First-principles data

| crystal | space group | method | average volume per atom [Å³/atom] |
|---|---|---|---|
| SrCa2NSb | P4/mmm | PET-OMAD-S (machine-learned potential) | 23.8 |